According to RPBE//rev-vdW-DF2, the elementary step C₂H₂_ad → 2 CH_ad on Ru(0001) with an O precoverage of 3.9 × 10¹⁴ atoms/cm² (slab cell with a surface area of 1.02 nm²) (remark: not checked against measurements) has an energy change of the surface reaction, each species adsorbed on its own of 0.07 eV.
At the rev-vdW-DF2 on r2SCAN+rVV10 geometries level, the reaction Si-C + NH3 → Si-NH2 + H-C of one molecule with one Si-C bond in H-free amorphous silicon oxycarbide with 9 at.% C (Si₄₂C₁₀O₆₄ model) (lowest among the bonds of this kind examined) (remark: the same calculation in r2SCAN+rVV10 missed its lab check on reaction energies; the glass is a bond-switching model) shows an energy of the product minus that of the free molecule plus the empty glass of -1.63 eV.
According to rev-vdW-DF2, the reaction Ti(C6H6)2* → Ti(cyclo[CCHCHCHCHCH])(C6H6)* + H* on Si-terminated C54-TiSi2(111) (remark: this method puts whole depositions too far uphill) has an energy change of the surface reaction, each species adsorbed on its own of -0.52 eV.
At the RPBE//rev-vdW-DF2 level, the reaction Al(Cp)* → Al* + (Cp)* on Al-terminated γ-TiAl(110) (remark: this method puts whole depositions too far uphill) shows an energy change of the surface reaction, each species adsorbed on its own of 1.01 eV.
According to r2SCAN+rVV10//rev-vdW-DF2, the O-transfer step from adsorbed CH₂CHCH(CH₂)O to the Mo(110) surface, CH₂CHCH(CH₂)O* → CH₂CHCHCH₂* + O* (remark: not checked against measurements) has an energy change of the surface reaction, each species adsorbed on its own of -1.98 eV.
At the r2SCAN+rVV10 level, the reaction Si-H* + PH3 → Si-PH2* + H2 on H/Si(100)-(2×1) at one H per dimer atom (in-plane cell area 1.18 nm²) (remark: not checked against measurements) shows a ΔE_rxn (separated reactants → adsorbed products) of -0.30 eV, a reaction energy including product desorption, relative to the separated reactants of -0.27 eV and a product desorption energy of 0.03 eV.
According to rev-vdW-DF2, the splitting of RuCl₂(CO)₃* into RuCl₂(CO)₂* and CO* on the RuAl(100) surface with aluminum as the outermost layer (remark: this method puts whole depositions too far uphill) has an energy change of the surface reaction, each species adsorbed on its own of -0.17 eV.
According to HSE06-D3(BJ)//r2SCAN+rVV10, the reaction [C4H12NSi]* + Ru(chd)(CO)3 → [C4H12NSi]Ru(chd)(CO)2* + CO (Ru(chd)(CO)3 = tricarbonyl(1,3-cyclohexadiene)ruthenium) at a full inhibitor layer of bis(dimethylamino)dimethylsilane (bound by SiMe2(NMe2)2 + H* → SiC4H12N* + C2H7N; 2.1 per nm²), less one molecule per cell, on amorphous SiO2 with 4.1 OH per nm² (1.45 nm² cell) (remark: not checked against measurements; one patch of a glass that a learned potential made; the reference layer relaxed to a lower form; the slab has a lower form) has a ΔE_rxn (separated reactants → adsorbed products) of 0.56 eV and a reaction energy including product desorption, relative to the separated reactants of 0.72 eV.
According to r2SCAN+rVV10//rev-vdW-DF2, the reaction MoH2(Cp)* → MoH2* + (Cp)* on Si-terminated hexagonal MoSi2(10-11) (remark: this method puts whole depositions too far uphill; the surface itself rearranges; an adsorbed atom has sunk below the surface) has an energy change of the surface reaction, each species adsorbed on its own of 2.18 eV.
At the rev-vdW-DF2 level, CH₃CCH* → CH₃CC* + H* on the Al-terminated θ-CuAl₂(001) surface (remark: not checked against measurements; the surface itself rearranges) shows an energy change of the surface reaction, each species adsorbed on its own of 0.93 eV.
At the r2SCAN+rVV10//rev-vdW-DF2 level, the H-transfer step from adsorbed CH₃N(C)CHCN(CH₂)CH₃ to the Co(0001) surface, CH₃N(C)CHCN(CH₂)CH₃* → CH₃N(C)CHCN(CH)CH₃* + H* (remark: not checked against measurements; its magnetic state may differ from rev-vdW-DF2's) shows an energy change of the surface reaction, each species adsorbed on its own of -0.06 eV.
At the rev-vdW-DF2//r2SCAN+rVV10 level, the etch step HCl(g) → Cl (on 1 Zr) + H (on 1 N) (HCl splitting its H-Cl bond, starting over Zr and N) on clean ZrN(100) (1.36 nm² slab cell) (remark: not checked against measurements) shows a reaction energy with the separated reactants as the zero of energy of -1.68 eV.
According to rev-vdW-DF2, the reaction of adsorbed Ti(NH₂)Cl to give adsorbed Ti(HCl)(NH) on a slab of TiN(100) terminated by N/Ti (remark: this method puts whole depositions too far uphill) has an energy change of the surface reaction, each species adsorbed on its own of 3.04 eV.
According to optB88-vdW//rev-vdW-DF2, the Ir(CH₂CHCH₂)(CO)₃ + H → Ir(CO)₃ + CH₃CHCH₂ reaction with all species adsorbed on Ir(111) (remark: this method puts whole depositions too far uphill; a bond is so stretched that an adsorbate may be little more than its pieces; a ligand is bound by another atom than usual) has an energy change of the surface reaction, each species adsorbed on its own of -0.21 eV.
At the rev-vdW-DF2 level, the reaction RhH(PF3)2* → Rh(PF3)2* + H* on Si-terminated MnP-type RhSi(011) (axes b < a < c) (remark: this method puts whole depositions too far uphill) shows an energy change of the surface reaction, each species adsorbed on its own of -0.14 eV.
At the rev-vdW-DF2 level, the F-transfer step from adsorbed BH₂F to the Rh(111) surface, BH₂F* → BH₂* + F* (remark: not checked against measurements) shows an energy change of the surface reaction, each species adsorbed on its own of -0.65 eV.